When a magnesium interstitial in cubic aluminum phosphide is calculated with DD-RSH-CAM (remark: this charge state isn't settled), the distance between Mg and its nearest neighbor P in the +2 charge state is 2.42 angstrom and the distance between Mg and its nearest neighbor Al in the 0 charge state is 2.59 angstrom.

When a surface O atom (bonded to 3 Ru, and to Zr of the adsorbate; 0.1 Å above the adsorbate-free surface's top heavy atom) beside intact adsorbed Zr(NMe2)4 on (2×2)-O_hcp/Ru(0001) at θ_O = 0.25 (coverage 0.99 per nm²) is calculated with r²SCAN ΔSCF on r²SCAN+rVV10 geometries (remark: its lab check passed, but had no case like this), the O 1s core-electron binding energy (CEBE) from E_F on a scale anchored to one measured line is 530.39 eV.

When a freestanding 1.02-nm-thick (001)-oriented thin film of titanium aluminide [P4/mmm] (indices of the four-atom cell, 5 atomic layers, both faces Al-terminated) is calculated with RPBE on rescaled r²SCAN geometries, the DOS at E_F is 1.02 states/(eV atom).

When a Zn atom (bonded to 4 O; 3.92 Å from the defect) at an O vacancy (charge 0; the missing O was bonded to 2 In, 1 Ga and 1 Zn; nearest metals Ga at 1.7 Å, Zn at 1.7 Å, In at 2.5 Å, In at 3.0 Å and Ga at 3.5 Å) in amorphous InGaZnO_x (In/Ga/Zn molar ratio 5/1/3) is calculated with DFT-r2SCAN (remark: such values missed their lab check; a learned potential made the glass), the ⁶⁷Zn NQCC (C_Q) is 20.6 MHz and the electric-field-gradient (EFG) asymmetry η is 0.82.

We ran ωB97X-D3(BJ) on gaseous Bi(vinyl)⁻ (doublet, anion of: vinylbismuth) and found that its ZPE correction is 1.088 eV, its lowest harmonic vibrational frequency is 229 cm^-1 and its highest vibrational frequency in the harmonic approximation is 3161 cm^-1.

When gaseous VCl3I⁺ (singlet, cation of: trichloroiodovanadium) is calculated with ωB97X-D3(BJ), the Hirshfeld atomic charge of V is 0.36 e, the Hirshfeld charge per Cl atom is 0.11 e and the Hirshfeld atomic charge of I is 0.32 e.

We ran DFT-PBEsol on the Ni vacancy on Al-terminated D513 Ni2Al3(0001) (ideal cut, lowest-energy termination) (remark: the same calculation in r2SCAN missed its lab check on pure metals' adatoms; this ideal face wouldn't be stable in equilibrium) and found that its hopping barrier is 2.09 eV and its E_f + E_m, stoichiometric, 300 °C is 2.50 eV.

We ran PBE0-D3(BJ)/SMD//B3LYP-D4 with 12 explicit outer waters on the complexation equilibrium [Hg(H2O)6]²⁺ + C5H7O2⁻ ⇌ [Hg(C5H7O2)(H2O)2]⁺ + 4 H2O in water (ligand, in any protonation state: acetylacetonate) (remark: the same calculation in ωB97M-V/SMD missed its lab check; the method's mean absolute error on like measurements is 2.2 log units) and found that its common logarithm of the equilibrium binding constant at 25 °C is 15.1.

When a sulfur-for-oxygen substitution in IGZO [P2/m] (with its cations ordered, on the O site with 1 Ga + 3 In neighbours at a mean 2.15 Å, net spin 1 μB at charge +1 and 0 μB at charge 0, in a metastable form at charge +1) is calculated with DFT-r2SCAN (remark: one charge is never the lowest (negative U); one charge would lose its carrier to a band), the total mass-weighted distortion ΔQ (+1/0) is 1.31 amu^½ Å and the largest atom displacement on changing charge state, +1/0 is 0.07 angstrom.

We ran r²SCAN+rVV10 on a full inhibitor layer of benzotriazole (bound by benzotriazole → C6H4N3* + ½ H2) on clean (111) surface of copper (1.48 nm² cell, 4.7 molecules per nm²) and found that its maximum gap diameter in the layer after loss of its most weakly bound molecule is 2.1 angstrom, its van der Waals surface coverage is 0.97, its maximum opening diameter is 0.7 angstrom and its mean thickness of the molecular layer, from the surface to each molecule's top atom is 6.9 angstrom.

We ran transition-state theory on HSE06-D3(BJ)//r²SCAN+rVV10 on the reaction aniline → aniline* (which only swaps a proton with the surface) on a-HfO2 with a surface OH coverage of 6.7 per nm² (1.19 nm² cell, gas at 10 Pa) (remark: r2SCAN+rVV10 missed its lab check on sticking probabilities; one patch of a glass that a learned potential made; the saddle may be that of another motion; the step only swaps a proton, and leaves the molecule whole; with estimated vibrations) and found that its k_B T² d ln k/dT for the reaction from the adsorbed state at 250 °C is 1.12 eV, its decadic logarithm of the rate coefficient in s⁻¹ for reaction out of the adsorbed state at 250 °C is 2.3 and its log10 of the forward rate per site in s⁻¹ at 250 °C, ignoring the reverse reaction is 1.9.

When Cl(ads) on Ir(111) predosed with Cl to 6.8 atoms per nm² (1.03 nm² cell) is calculated with rev-vdW-DF2, the minimum adsorbate–surface Cl–Ir distance is 2.33 angstrom.